Calculated properties

compound, system, theory, remark, result
reaction H₃PO₄ + Ga(NH₂)₂(NH₃)(NHGa(NH₂)₂(NH₃)) → P(O)(OH)₂(OGa(NH₂)₂(NH₃)) + Ga(NH₂)₃(NH₃) in aqueous solution, "undissociated species, c = 1 mol/L, pure H2O as implicit solvent only", ωB97M-V/SMD//B3LYP-D4, checked against only a few measurements, Δ_rG(25 °C) -130.7 kJ mol⁻¹; ΔE_rxn (electronic) -138.9 kJ mol⁻¹
aqueous reaction H5FO9Si6 (SMILES F[Si]12O[SiH]3O[SiH]4O[SiH](O3)O[SiH](O[SiH](O4)O1)O2) + H2O → H7FO10Si6 (SMILES O[SiH]1O[SiH]2O[SiH](O1)O[SiH]1O[SiH](O2)O[Si](O)(F)O1), "undissociated species, c = 1 mol/L, pure H2O as implicit solvent only", r2SCAN-D4/SMD//B3LYP-D4, checked against only a few measurements, Δ_rG(25 °C) 3.6 kJ mol⁻¹
formation of NH₃ and HfF₃(OH) from H₂O and HfF₃(NH₂) in aqueous solution, "undissociated species, c = 1 mol/L, pure H2O as implicit solvent only", PBE0-D3(BJ)/SMD//B3LYP-D4, checked against only a few measurements, Δ_rG(25 °C) -69.2 kJ mol⁻¹
the aqueous reaction H2O2 + Si(OSiH3)4 → Si(OOH)(OSiH3)3 + SiH3(OH), "undissociated molecules at 1 mol/L in pure water, no explicit solvent", LC-ωPBE-D3(BJ)/SMD//B3LYP-D4, checked against only a few measurements, Δ_rG(25 °C) 38.4 kJ mol⁻¹